Simulation summary

At the r2SCAN level, an interstitial Cl atom (Cl_i) in magnesium aluminium oxide spinel shows a Q_Bader(Cl), q = +2 of 0.39 e and a Q_Bader(Cl), q = +1 of 0.11 e.

At the r2SCAN level, chlorine on carbon's site in a stack of monoclinic HfO2(001) sandwiched between Ti3AlC(001) electrodes (in the electrode, 0.8 Å from interface 1, coordinated by 6 Ti, 7.5×10¹³ cm⁻²) (remark: one site in one model; the defect moves or rebonds away from this site; unstable Bader basins) shows a QTAIM atomic charge of Cl of -1.20 e.

According to r2SCAN+rVV10, Te-site Cl (Cl_Te) in rhombohedral germanium(II) telluride has a Q_Bader(Cl), q = +1 of -0.62 e.

According to r2SCAN, an interstitial Cl atom (Cl_i) in hafnon (hafnium(IV) silicate) (remark: this charge state isn't settled) has a Q_Bader(Cl), q = +4 of 1.42 e, a Q_Bader(Cl), q = +1 of 0.04 e, a Q_Bader(Cl), q = 0 of -0.43 e and a Q_Bader(Cl), q = -1 of -0.74 e.